Within r2SCAN+U+rVV10, TlVBr4 [C2/m] is found to have a mean electron mass of 2.40 m_e.